Computed values

formula & case & functional & result \\
\hline
(V, N)-codoped Pbcn HfO$_2$ with 6.25% of the cations replaced by V and 3.12% of the anions by N & stress-free, one quasi-random Hf30V2O62N2 cell & r2SCAN+rVV10 & effective coordination number of N 1.0; mean bond length of N 1.662 Å \\
B1-phase GaN with Li occupying 12.5% and Nb occupying 12.5% of cation sites & stress-free, one quasi-random Ga36Li6Nb6N48 cell & r2SCAN+rVV10 & effective coordination number of N 5.6; mean bond length of N 2.108 Å \\
wurtzite AlN with Ca on 8.33% of the cation sites and Ti on 8.33% of the cation sites & (0001) film at -2% biaxial strain, one quasi-random Al40Ca4Ti4N48 cell & r2SCAN+rVV10 & effective coordination number of N 3.7; mean bond length of N 1.888 Å \\
wurtzite Al0.67Sc0.33N with B on 16.7% of the cation sites & (0001) film at +3% biaxial strain, one quasi-random Al24Sc16B8N48 cell & r2SCAN+rVV10 & effective coordination number of N 2.7; mean bond length of N 1.775 Å \\
lutetium-doped wurtzite Ga$_{0.75}$Sc$_{0.25}$N (2.08% of cation sites) & stress-free, one quasi-random Ga35Sc12LuN48 cell & r2SCAN+rVV10 & effective coordination number of N 3.9; mean bond length of N 1.983 Å \\
P42/nmc tetragonal ZrO$_2$:(Nb,N), Nb on 6.25% of cation sites, N on 3.12% of anion sites & stress-free, one quasi-random Zr30Nb2O62N2 cell & r2SCAN+rVV10 & effective coordination number of N 2.5; mean bond length of N 2.021 Å \\
Zn/W co-substituted wurtzite GaN with cation-site fractions of 6.25% Zn and 2.08% W & stress-free, one quasi-random Ga44Zn3WN48 cell & r2SCAN+rVV10 & effective coordination number of N 3.9; mean bond length of N 1.946 Å \\
Al$_{0.67}$Sc$_{0.33}$N in the NaCl (B1) structure containing 4.17% boron on the metal sites & stress-free, one quasi-random Al30Sc16B2N48 cell & r2SCAN+rVV10 & effective coordination number of N 5.0; mean bond length of N 2.010 Å \\
B1-phase AlN with Ca occupying 25% and V occupying 12.5% of cation sites & stress-free, one quasi-random Al30Ca12V6N48 cell & r2SCAN+rVV10 & effective coordination number of N 3.9; mean bond length of N 1.991 Å \\
B/Gd co-substituted wurtzite AlN with cation-site fractions of 8.33% B and 8.33% Gd & stress-free, one quasi-random Al40B4Gd4N48 cell & r2SCAN+rVV10 & effective coordination number of N 3.4; mean bond length of N 1.843 Å \\
wurtzite Al0.67Sc0.33N with Zn on 4.17% of the cation sites and O on 4.17% of the anion sites & stress-free, one quasi-random Al30Sc16Zn2N46O2 cell & r2SCAN+rVV10 & effective coordination number of N 3.8; mean bond length of N 1.946 Å; effective coordination number of O 3.9; mean bond length of O 2.033 Å \\